First-principles data

- tetragonal IrO2 (iridium oxide) (P4_2/mnm, tetragonal), one He atom captured by the Ir monovacancy: r2SCAN+rVV10 on rescaled r2SCAN geometries (remark: not checked against measurements) log10 of the vacancies per host atom needed to trap half of the He (100 °C) -13.7, log10 of the vacancies per host atom needed to trap half of the He (400 °C) -7.7, log10 of the vacancies per host atom needed to trap half of the He (800 °C) -4.8